amorphous In-Ga oxide (In:Ga = 1:5), Ga atom (bonded to 5 O; 2.62 Å from the defect) at interstitial H (charge +1; as a hydroxyl; nearest metals Ga at 2.5 Å, In at 2.6 Å, Ga at 2.6 Å, Ga at 2.7 Å and In at 2.8 Å) by r2SCAN (remark: such values missed their lab check; a learned potential made the glass; the sign means little, as η is near 1) -> ⁷¹Ga QCC (C_Q) 16.5 MHz, EFG asymmetry parameter η 0.94
amorphous indium gallium oxide with an atomic In:Ga ratio of 1:2, Ga atom (neighbours O at 1.80, 1.85 and 1.90 Å; H at 1.66 Å; nearest metal Ga at 3.07 Å; 1.66 Å from the defect) at an O vacancy holding one H (charge +1; as H on metal; the missing O was bonded to 1 In and 2 Ga; nearest metals Ga at 1.7 Å, In at 2.2 Å, Ga at 2.4 Å, In at 3.2 Å and Ga at 3.6 Å) by LAK on r²SCAN geometries (remark: such values missed their lab check; a learned potential made the glass) -> ⁷¹Ga QCC (C_Q) -18.5 MHz, EFG asymmetry parameter η 0.73
amorphous gallium zinc oxide with an atomic Ga:Zn ratio of 5:1, Ga atom (bonded to 6 O; 3.55 Å from the defect) at interstitial H (charge +1; as a hydroxyl; nearest metals Ga at 2.5 Å, Ga at 2.6 Å, Ga at 3.1 Å, Ga at 3.4 Å and Ga at 3.5 Å) by r2SCAN (remark: such values missed their lab check; a learned potential made the glass; the sign means little, as η is near 1) -> ⁷¹Ga QCC (C_Q) 6.5 MHz, EFG asymmetry parameter η 0.91
amorphous-phase Ga₂O₃, Ga atom (bonded to 4 O; 2.79 Å from the defect) at an O vacancy with one H 2.6 Å away (charge -1; as H on metal; the missing O was bonded to 4 Ga; the metals nearest to the vacant site are Ga at 1.5 Å, Ga at 1.8 Å, Ga at 2.3 Å, Ga at 2.3 Å and Ga at 3.3 Å) by HSE06 on r²SCAN geometries (remark: such values missed their lab check; a learned potential made the glass; metals trap two of the electrons) -> ⁷¹Ga QCC (C_Q) -25.3 MHz